bare Cu(111) surface, reaction SiH3(NSi2H6) → SiH3* + NSi2H6* at a full inhibitor layer of butanethiol (bound by BuSH → C4H9S* + ½ H2; 6.1 per nm²), less one molecule per cell,, A = 1.48 nm², P = 10 Pa by transition-state theory on rev-vdW-DF2//r2SCAN+rVV10 (remark: not checked against measurements; from a constrained structure, not a true saddle; the inhibitors move aside, over an unknown barrier; with estimated vibrations) → log10 of the first-order rate constant for reaction of the adsorbed species, in s⁻¹, at 250 °C -12.7
a-Ta2O5 (4.7 OH/nm²), reaction O-H* + Ru(cymene)(chd) → O-Ru(chd)(cymene·H)* (Ru(cymene)(chd) = (1,3-cyclohexadiene)(p-cymene)ruthenium), A = 1.27 nm², P = 10 Pa by transition-state theory on ωB97M-V//r2SCAN+rVV10 (remark: r2SCAN+rVV10 missed its lab check on sticking probabilities; a lower path may exist; one patch of a glass that a learned potential made; the product can fall back, so it assumes a further step that takes 1 s; the slab has a lower form; with estimated vibrations) → log10 of the net rate per site in s⁻¹ at 150 °C, ignoring competing reactions -16.8, log10 of the net rate per site in s⁻¹ at 250 °C, ignoring competing reactions -14.5, log10 of the net rate per site in s⁻¹ at 350 °C, ignoring competing reactions -14.8, log10 of the net rate per site in s⁻¹ at 450 °C, ignoring competing reactions -15.1
a-HfO2 (6.7 OH/nm²), reaction C8H11O3Si* + H* → C8H12O3Si at a full inhibitor layer of trimethoxy(phenyl)silane (bound by SiPh(OMe)3 + H* → SiC8H11O2* + CH4O; 2.5 per nm²), in-plane cell area 1.19 nm² by transition-state theory on rev-vdW-DF2//r2SCAN+rVV10 (remark: r2SCAN+rVV10 missed its lab check on layers' densities and losses; an unconfirmed saddle; one patch of a glass that a learned potential made; the loss may only thin the layer; with estimated vibrations) → log10 of the net rate per site in s⁻¹ at 150 °C, ignoring competing reactions 0.1, log10 of the net rate per site in s⁻¹ at 250 °C, ignoring competing reactions 2.7, log10 of the net rate per site in s⁻¹ at 350 °C, ignoring competing reactions 4.4, log10 of the net rate per site in s⁻¹ at 450 °C, ignoring competing reactions 5.6
Si(100)-(2×1), with one H on each dimer atom, carrying the product of Mo(PhEt)2 → Mo(PhEt)* + PhEt (with further changes of bonds), reaction MoH2(PhEt)* + H2 → MoH2(H2)* + PhEt, 1.18 nm² cell, gas at 10 Pa by transition-state theory on HSE06-D3(BJ)//r2SCAN+rVV10 (remark: not checked against measurements; a lower path may exist; the precursor's own reaction is doubtful; the products lie above the transition state) → Arrhenius activation energy at 250 °C, relative to the adsorbed state 1.78 eV, log10 of the first-order rate constant for reaction of the adsorbed species, in s⁻¹, at 250 °C -5.8, log10 γ (γ = reaction probability per collision) at 250 °C -24.1
pristine TiN(100), reaction [C6H6N]* + ZrCp(NMe2)3 → NMe2* + [C6H6N]Zr(C5H5)(NMe2)2* (ZrCp(NMe2)3 = (cyclopentadienyl)tris(dimethylamido)zirconium) at a full inhibitor layer of aniline (bound by aniline → C6H6N* + ½ H2; 4.5 per nm²), less one molecule per cell,, A = 1.78 nm², P = 10 Pa by transition-state theory on rev-vdW-DF2//r2SCAN+rVV10 (remark: not checked against measurements; with estimated vibrations) → log10 of the first-order rate constant for reaction of the adsorbed species, in s⁻¹, at 250 °C -14.8
bare W(110), reaction MoCl5 → MoCl4* + Cl* at a full inhibitor layer of pinacolborane (bound by HBpin → BC6H12O2* + ½ H2; 2.7 per nm²), less one molecule per cell,, 1.48 nm² cell, gas at 10 Pa by transition-state theory on rev-vdW-DF2//r2SCAN+rVV10 (remark: not checked against measurements; from a constrained structure, not a true saddle; other bonds change too; with estimated vibrations) → log10 of the net rate per site in s⁻¹ at 250 °C, ignoring competing reactions 4.1, log10 of the net rate per site in s⁻¹ at 400 °C, ignoring competing reactions 4.1, log10 of the net rate per site in s⁻¹ at 550 °C, ignoring competing reactions 4.0
bare Ru(0001) surface, full inhibitor layer of (tert-butyl)(dimethylamino)dimethylsilane (bound by SiMe2(tBu)(NMe2) → SiC8H20N* + ½ H2), inhibitor coverage 1.9 nm⁻² (molecules), 1.57 nm² cell by r2SCAN+rVV10 (remark: this method missed its lab check on layers' densities and losses) → average reaction energy per molecule -1.46 eV
bare Mo(110) surface, MoCl5 adsorbed on a full inhibitor layer of phenylphosphonic acid (bound by PhPO3H2 → PC6H6O3* + ½ H2; 2.0 per nm²), less one molecule per cell,, in-plane cell area 1.54 nm² by r2SCAN+rVV10 (remark: not checked against measurements) → molecular adsorption energy, E(surface + molecule) − E(surface) − E(molecule) -7.26 eV
amorphous SiO2 with 4.1 OH/nm² after O-H* + Ru(cymene)(chd) → O-Ru(cymene)(chd·H)*, H2 adsorbed, A = 1.45 nm², P = 10 Pa by transition-state theory on ωB97M-V//r2SCAN+rVV10 (remark: not checked against measurements; one patch of a glass that a learned potential made; the precursor's own reaction is doubtful; the slab has a lower form) → log10(equilibrium coverage) of the molecularly adsorbed species at 250 °C, as a fraction of sites and with reactions neglected -5.9
a-Al2O3 surface covered with fluorine at 7.2 atoms/nm², reaction Mo(PhEt)2 → Mo(PhEt)* + PhEt (Mo(PhEt)2 = bis(ethylbenzene)molybdenum), A = 2.22 nm², P = 10 Pa by transition-state theory on r2SCAN+rVV10 (remark: this method missed its lab check on sticking probabilities; a higher saddle may lie on the way; a lower path may exist; a structure isn't fully relaxed; one patch of a glass that a learned potential made; the saddle covers only part of the step; the slab has a lower form) → log10 γ (γ = reaction probability per collision) at 250 °C -16.1
β-Si3N4(0001) with 6.0 OH and 6.0 NH per nm², carrying the product of O-H* + Mo(C6H6)2 → O-Mo(C6H6)(C6H6·H)*, reaction Mo(C6H6)(C6H6·H)* + H2 → Mo(C6H6·H)(H2)* + C6H6 (with the co-reactant's H-H bond parted), in-plane cell area 1.50 nm² by rev-vdW-DF2//r2SCAN+rVV10 (remark: not checked against measurements; the slab has a lower form) → adsorbed-product state energy with respect to the isolated reactants 0.00 eV, reaction energy including product desorption, relative to the separated reactants 0.31 eV, by-product desorption energy 0.31 eV
distorted bare cubic TaN(100) surface, H2 adsorbed on a full inhibitor layer of pyridine (bound by pyridine → C5H4N* + ½ H2; 5.2 per nm²), in-plane cell area 1.54 nm² by r2SCAN+rVV10 (remark: its electronic state is in doubt; the ideal slab's distortion is peculiar to this cell) → shift in the slab cell's dipole moment caused by adsorption (positive end towards vacuum counted as positive) 0.00 e Å, work function change ΔΦ on adsorption 0.00 eV, zero-point energy (ZPE) contribution to the adsorption energy 0.04 eV
amorphous WO3 with 4.1 OH per nm² (a model of tungsten's native oxide), carrying the product of O-H* + RuCpEt(CO)2 → O-Ru(C5H5)(CO)2* + C2H6, H2 adsorbed, in-plane cell area 1.46 nm² by r2SCAN+rVV10 (remark: one patch of a glass that a learned potential made; the precursor's own reaction is doubtful) → shift in the slab cell's dipole moment caused by adsorption (positive end towards vacuum counted as positive) 0.00 e Å, zero-point energy (ZPE) contribution to the adsorption energy 0.07 eV, harmonic-limit adsorption entropy at 250 °C, 1 bar -85 J/(mol K)
bare Pt(111) surface, reaction C2H3O2* + H2 → AcOH + H* at a full inhibitor layer of acetic acid (bound by AcOH → C2H3O2* + ½ H2; 7.2 per nm²), in-plane cell area 1.67 nm² by rev-vdW-DF2//r2SCAN+rVV10 (remark: r2SCAN+rVV10 missed its lab check on layers' densities and losses) → transition-state energy referenced to the reactants at infinite separation 0.25 eV, greatest barrier out of a local minimum on the reaction path 0.28 eV, adsorbed-product state energy with respect to the isolated reactants -0.54 eV, reaction energy including product desorption, relative to the separated reactants -0.09 eV, by-product desorption energy 0.45 eV
disordered RuO2 layer on Ru(0001), with 3.8 OH per nm² (a model of ruthenium's native oxide), isopropoxodimethylaluminium adsorbed, 1.57 nm² cell by transition-state theory on r2SCAN+rVV10 (remark: not checked against measurements; a lower, reacted state exists; one patch of a glass that a learned potential made; the adsorbed molecule has a nearly broken bond; the reference surface relaxed to a lower form) → Arrhenius activation energy of molecular desorption at 250 °C 2.87 eV, log10 of the pre-exponential for desorption of the adsorbed molecule without reaction, in s⁻¹, at 250 °C 21.0, log10[k_des,mol (s⁻¹)] at 150 °C -13.2, log10[k_des,mol (s⁻¹)] at 250 °C -6.6, log10[k_des,mol (s⁻¹)] at 350 °C -2.2, log10[k_des,mol (s⁻¹)] at 450 °C 1.0